LiLaSb$_{2}$ in P4/nmm, no. 129; GGA-PBEsol; electrical resistivity at 300 K 29.9 μΩ-cm
BaTeO$_{3}$ in Ama2, no. 40; r²SCAN; energy separation to the next band at the valence band maximum 0.26 eV; minimum energy separation to the next conduction band for states near the CBM 0.93 eV; minimum energy spacing between the highest and second-highest valence bands near the band edge 0.00 eV; energy separation between the CBM and the opposite-spin conduction band edge 0.00 eV; abs(E$_{v}$↑ − E$_{v}$↓) 0.00 eV; max(⟨m$_{e}$*⟩, ⟨m$_{h}$*⟩) 1.53 m0
ZrIrSi in Pnma, no. 62; r²SCAN, from the Fermi surface; average plasma frequency 2.90 eV
TlTcO$_{4}$ in P2$_{1}$3, no. 198; r²SCAN+rVV10; magnetization M 0.00 μB per atom
PbInBSe$_{4}$ in I$\bar{4}$, no. 82; HSE; calculated bandgap energy 2.20 eV
Li$_{5}$In$_{2}$Al$_{2}$ in P$\bar{3}$m1, no. 164; r²SCAN; ρ$_{calc}$ 3.37 g/cm^3; E$_{hull}$ (compound itself excluded from the hull) -5 meV per atom; cohesive energy per atom 2.51 eV/atom; D(E$_{F}$) 0.15 per eV per atom
Na3NbO4 in C2/m; r²SCAN; ε$_{inf}$ 3.20; lowest optical phonon frequency ω$_{opt}$(Γ) 55 cm^-1; ω$_{max}$(Γ) with LO–TO splitting 775 cm^-1
vacancy-ordered double perovskite Rb$_{2}$PdBr$_{6}$ in Fm$\bar{3}$m, no. 225; HSE; calculated smallest direct gap 1.28 eV
Hf$_{2}$In$_{3}$CCl$_{2}$ in P$\bar{3}$m1, no. 164; r²SCAN+rVV10; magnetization M 0.00 μB per atom
TiMo in Imma, no. 74; GGA-PBE; volume 16.1 A^3/atom
Sr$_{2}$Cu$_{3}$O$_{5}$ in Immm, no. 71; rev-vdW-DF2; ρ$_{calc}$ 5.23 g/cm^3; E$_{hull}$ (compound itself excluded from the hull) 59 meV per atom; D(E$_{F}$) 0.32 per eV per atom
NaBaCoH$_{6}$ in F$\bar{4}$3m, no. 216; r²SCAN; volume 12.1 A^3/atom